r²SCAN+rVV10 run on C2H6 adsorption complex on OH-covered amorphous SiO2, with 4.1 OH groups/nm², molecular adsorption, coverage 0.69 nm⁻² (remark: this method missed its lab check; one small patch, and a learned potential made the glass; the surface is metastable, as it has a lower form) finished: E_ad (negative values indicate attraction to the surface) = -0.36 eV